Calculations on ordered Ba₀.₅Ca₀.₅As (P-62m) with PBEsol yield an E_mix (ref. CaAs and BaAs, both P-62m) of 30.02 meV atom⁻¹.